Compound; Symmetry; Case; experimental value; Method; Result
KTlPbO₂; C2/m, no. 12; -; -; r2SCAN+rVV10; "volumetric mass density 7.84 g/cm³; cohesive energy per atom 3.63 eV/atom"
Pb₂AlSbO₆; R3, no. 146; -; -; r2SCAN+rVV10; "volumetric mass density 7.06 g/cm³; formation energy ΔEcp relative to the most competing phases 17 meV per atom; cohesive energy per atom 4.94 eV/atom"
Ba₄CaPtCd₂; Fmmm, no. 69; -; -; DFT-r2SCAN; "volumetric mass density 5.22 g/cm³; formation energy ΔEcp relative to the most competing phases 65 meV per atom; cohesive energy per atom 2.66 eV/atom; DOS at the Fermi level 0.78 per eV per atom"
MgMnGe₂O₆; C2/c, no. 15; -; -; r2SCAN+U; "volumetric mass density 4.67 g/cm³; formation energy ΔEcp relative to the most competing phases 16 meV per atom"
tetragonal potassium tetrahydridoborate; -; -; KBH4 (Fm-3m): density = 1.177 g/cm³; DFT-r2SCAN; "volumetric mass density 1.25 g/cm³; formation energy ΔEcp relative to the most competing phases -126 meV per atom; cohesive energy per atom 3.19 eV/atom"
Ta₂NiSi₂; C2/m, no. 12; -; -; DFT-r2SCAN; "volumetric mass density 11.33 g/cm³; formation energy ΔEcp relative to the most competing phases -4 meV per atom; cohesive energy per atom 6.65 eV/atom; DOS at the Fermi level 0.14 per eV per atom"
Sc₃Zr₂Ru₂Al₃; P4/mmm, no. 123; spin-restricted; -; DFT-r2SCAN; "volumetric mass density 5.46 g/cm³; cohesive energy per atom 5.25 eV/atom; DOS at the Fermi level 0.365 per eV per atom"
Li3YScSi3; P4/nmm; -; -; DFT-PBE; "volumetric mass density 2.78 g/cm³; formation energy ΔEcp relative to the most competing phases 55 meV per atom; cohesive energy per atom 3.85 eV/atom; DOS at the Fermi level 0.30 per eV per atom"
CaGaN; P4/nmm, no. 129; -; CaGaN (phase not stated): density = 4.29 g/cm³ (tetragonal); DFT-PBE; "volumetric mass density 4.22 g/cm³; formation energy ΔEcp relative to the most competing phases -39 meV per atom; cohesive energy per atom 3.98 eV/atom; DOS at the Fermi level 0.15 per eV per atom"
Mn₂O(SO₄); I4₁/amd, no. 141; -; -; DFT-r2SCAN; "volumetric mass density 3.78 g/cm³; formation energy ΔEcp relative to the most competing phases 90 meV per atom; cohesive energy per atom 4.68 eV/atom"
EuH₂S₂; R3̄m, no. 166; -; -; r2SCAN+rVV10; "volumetric mass density 3.95 g/cm³; formation energy ΔEcp relative to the most competing phases 203 meV per atom; cohesive energy per atom 3.56 eV/atom"
Co₄Fe₅Ge₃O₁₆; C2, no. 5; -; -; DFT-r2SCAN; "volumetric mass density 5.67 g/cm³; formation energy ΔEcp relative to the most competing phases 22 meV per atom"
BeAl2O4; Pnma; -; density = 3.7 g/cm³; DFT-r2SCAN; "volumetric mass density 3.71 g/cm³; formation energy ΔEcp relative to the most competing phases -16 meV per atom; cohesive energy per atom 6.42 eV/atom"
GdPd; Pm3̄m, no. 221; -; -; DFT-r2SCAN; "volumetric mass density 9.98 g/cm³; cohesive energy per atom 4.86 eV/atom; DOS at the Fermi level 0.63 per eV per atom"
Ni8Pd4Te5; I4/m; -; -; DFT-r2SCAN; "volumetric mass density 9.58 g/cm³; formation energy ΔEcp relative to the most competing phases 133 meV per atom; cohesive energy per atom 3.89 eV/atom; DOS at the Fermi level 0.71 per eV per atom"
LuSe₂; P2₁/c, no. 14; -; -; r2SCAN+rVV10; "volumetric mass density 8.43 g/cm³; formation energy ΔEcp relative to the most competing phases 61 meV per atom; cohesive energy per atom 5.02 eV/atom"
Tl₅Nb₂S₄Br₉; Immm, no. 71; -; -; r2SCAN+rVV10; "volumetric mass density 5.96 g/cm³; formation energy ΔEcp relative to the most competing phases 4 meV per atom; cohesive energy per atom 3.53 eV/atom"
MnB2O4; Ama2; -; -; r2SCAN+U; volumetric mass density 3.95 g/cm³
Cs₂CuO₃; C2/m, no. 12; -; -; DFT-r2SCAN; "volumetric mass density 4.37 g/cm³; formation energy ΔEcp relative to the most competing phases 254 meV per atom; cohesive energy per atom 3.19 eV/atom"
Fe₁₀Zn₃Al₃C₂; Pmm2, no. 25; -; -; DFT-PBE; "volumetric mass density 6.98 g/cm³; formation energy ΔEcp relative to the most competing phases 32 meV per atom; cohesive energy per atom 4.47 eV/atom; DOS at the Fermi level 0.79 per eV per atom"
Cs2CeI6; Fm-3m; -; -; DFT-r2SCAN; "volumetric mass density 4.44 g/cm³; formation energy ΔEcp relative to the most competing phases -15 meV per atom; cohesive energy per atom 3.03 eV/atom"
NbMnC₂; P6̄m2, no. 187; -; -; DFT-PBE; "volumetric mass density 7.29 g/cm³; formation energy ΔEcp relative to the most competing phases 394 meV per atom; cohesive energy per atom 6.57 eV/atom; DOS at the Fermi level 0.47 per eV per atom"
Tl₂Ba₂O₃; R3̄m, no. 166; -; -; r2SCAN+rVV10; "volumetric mass density 7.92 g/cm³; cohesive energy per atom 4.44 eV/atom"
FeScF₆; R3̄, no. 148; -; -; r2SCAN+U; volumetric mass density 3.19 g/cm³